First-principles data

r²SCAN+rVV10 run on AgBa2 (Pnma, #62) finished: DOS at the Fermi level = 0.92 per eV per atom
r²SCAN+U run on Li3Cr3SiO8 (R-3m) finished: m_e* (DOS) = 4.2 m_0, effective density of states in the conduction band at 300 K = 2.2e+20 cm^-3, energy of the next same-spin conduction band above the lowest conduction band = 0.10 eV, m_h = 4.9 m_0, m_dh* = 5.5 m_0, VB effective density of states at 300 K = 3.3e+20 cm^-3
r2SCAN run on ordered Mg1.5Zn0.5Ni (Fd-3m, #227) finished: reflectivity at 450 nm = 60 %, reflectivity at 550 nm = 63 %, reflectivity at 633 nm = 68 %, reflectivity at 650 nm = 69 %
r²SCAN + SOC run on InHg2AgTe4 (I-42m, #121) finished: E_g (r2SCAN+SOC) = 0.00 eV
r2SCAN run on Ti2RhPd (I4/mmm) finished: CIE 1976 lightness = 76, a* (CIELAB colour) = 4, color parameter b* = 1, chroma in the CIE L*a*b* colour space = 4
r2SCAN run on Zn5Pt4Ba2 (Fmmm, #69) finished: computed E_gap = 0.00 eV
r2SCAN run on CuAuNb2S4 (P-3m1) finished: Nb quadrupolar coupling magnitude = 42.3 MHz, position of the highest-frequency peak in the niobium NQR spectrum = 7.05 MHz
r2SCAN run on Ga5PtLa3O14 (P321, #150) finished: mean Bader charge on lanthanum atoms = 2.25 e, mean Bader charge on platinum atoms = 1.63 e, mean Bader charge on gallium atoms = 1.91 e, mean Bader charge on oxygen atoms = -1.28 e
r²SCAN+rVV10 run on GaZn2AgTe4 (I-42m, #121) finished: B/G = 2.41, v_l = 3.68 km s⁻¹, transverse wave speed c_T = 1.91 km s⁻¹, Debye sound velocity v_D = 2.13 km s⁻¹, Debye characteristic temperature = 207 K, theoretical minimum κ_L = 0.44 W/m·K
r²SCAN+rVV10 run on ordered LiSr0.5Ca0.5I3 (R3, #146) finished: average Bader volume of Li = 4.3 Å3, average Bader volume of Sr = 20.6 Å3, average Bader volume of Ca = 14.8 Å3, average Bader volume of I = 52.9 Å3
r2SCAN run on Rh3Sr2As4 (P4mm, #99) finished: Rh–As nearest-neighbor distance = 2.45 Å, Sr–As nearest-neighbor distance = 3.17 Å
r2SCAN run on Ni4FeTi5 (P4/mmm, #123) finished: elastic stiffness constant C11 = 214 GPa, elastic stiffness constant C12 = 102 GPa, elastic stiffness constant C13 = 124 GPa, elastic stiffness constant C33 = 224 GPa, elastic stiffness constant C44 = 48.8 GPa, elastic stiffness constant C66 = 60.1 GPa
r²SCAN+rVV10 run on UAs2S6 (P42/m, #84) finished: mean atomic volume = 26.6 Å³ per atom
r2SCAN run on Ga2In2Mg5 (Cmce, #64) finished: computed E_gap = 0.00 eV
r2SCAN run on Mn2CrGeSe6 (R3) finished: Drude plasma energy ħΩ_p = 1.76 eV, RMS Fermi velocity = 3.19 ×10⁵ m/s, ρ·λ = 52.6 ×10⁻¹⁶ Ω m², ω_p,min = 1.70 eV, largest intraband plasma frequency = 1.87 eV, resistivity × MFP along the best axis = 46.0 ×10⁻¹⁶ Ω m²
r2SCAN run on Ir2CaB2 (Fddd, #70) finished: shear modulus = 64.6 GPa, Young's modulus = 174 GPa, Poisson's ratio ν = 0.35, density = 10.1 g/cm3, bulk modulus (K) = 187 GPa, universal elastic anisotropy index = 1.6
r²SCAN+rVV10 run on In2PrRbBr6 (R3, #146) finished: effective mass of conduction electrons within the a–b plane = 2.1 m_0, effective mass of electrons along the crystallographic c axis = 2.0 m_0
r2SCAN run on AgPd5Sc6 (Immm, #71) finished: mean Bader charge on scandium atoms = 1.59 e, mean Bader charge on palladium atoms = -1.65 e, mean Bader charge on silver atoms = -1.28 e
r2SCAN run on GaZnTa4 (P4/mcc, #124) finished: tantalum 5d density of states at the Fermi energy per eV per tantalum atom = 0.73, zinc 3d density of states at the Fermi energy per eV per zinc atom = 0.035, gallium 4s density of states at the Fermi energy per eV per gallium atom = 0.009, gallium 4p density of states at the Fermi energy per eV per gallium atom = 0.087
r2SCAN run on Cs2TeOF4 (Cmcm, #63) finished: shear modulus = 9.8 GPa, Young's modulus = 25.6 GPa, Poisson's ratio ν = 0.30, density = 4.60 g/cm3, bulk modulus (K) = 19.6 GPa, universal elastic anisotropy index = 1.4
r²SCAN+rVV10 shifted to the HSE06 gap run on Sr5GeBi2 (Pnma, #62) finished: computed excess of the optical onset over the energy gap = 0.28 eV, photon energy hν at the 10 per micron onset of direct absorption = 1.40 eV, direct contribution to the absorption coefficient at 589 nm = 35 per μm, η_max of an ideal 0.5 μm thick solar cell (direct transitions only) = 16.0 %
r2SCAN run on Cu4O10Se3 (P-1, #2) finished: conduction-band effective mass = 9.60 m_0
r2SCAN run on CuBaP2 (P2/m, #10) finished: bare Drude plasma energy = 2.59 eV, lowest of the three principal unscreened plasma energies = 1.30 eV, energy of the lowest-lying plasmon = 12.70 eV, absorptance averaged over the solar spectrum in the opaque limit = 63 %, T_vis of a 10 nm film = 53 %, width of the energy range where the principal components of Re ε differ in sign = 0.00 eV
r2SCAN run on InZr4N3 (P63/mmc) finished: average Bader volume of In = 26.8 Å3, average Bader volume of Zr = 13.3 Å3, average Bader volume of N = 12.6 Å3
r2SCAN run on ZnCu5 (Cmmm, #65) finished: reflectivity at 450 nm = 57 %, reflectivity at 550 nm = 69 %, reflectivity at 633 nm = 86 %, reflectivity at 650 nm = 89 %
r2SCAN run on IrPSe (Pca21, #29) finished: V_zz at the P nucleus = 10.3 ×10²¹ V/m², phosphorus electric field gradient (EFG) asymmetry parameter = 0.03, V_zz at the Se nucleus = 13.4 ×10²¹ V/m², selenium electric field gradient (EFG) asymmetry parameter = 0.08
r2SCAN run on Fe2Sm2O3Se2 (I4/mmm, #139) (remark: 4f levels left out) finished: computed E_gap = 0.56 eV
r²SCAN+rVV10 run on PbAcO2I (P21/m) finished: effective mass of holes at an angle of 2° to [10−1] = 1.3 m_0, m*_h,b = 3.6 m_0, effective mass of holes at an angle of 2° to [101] = 9.7 m_0
r2SCAN run on IrHgIn3 (Pm-3m) finished: C_abs/V of a small sphere in water (400–700 nm) = 8.9 μm²/μm³, C_abs/V of a small sphere in water (700–1350 nm) = 2.1 μm²/μm³
r2SCAN run on CuAgAsO4 (I-4, #82) finished: energy separation to the next valence band of the same spin = 0.01 eV
r²SCAN+rVV10 run on C14H12Co3N2O12 (P-1, #2) finished: conduction-band effective mass = 4.30 m_0
r²SCAN shifted to the HSE06 gap + SOC run on Bi2Ba5OS (P4/mmm, #123) finished: computed excess of the optical onset over the energy gap = 0.11 eV, photon energy hν at the 10 per micron onset of direct absorption = 1.67 eV, direct contribution to the absorption coefficient at 589 nm = 20 per μm, η_max of an ideal 0.5 μm thick solar cell (direct transitions only) = 13.5 %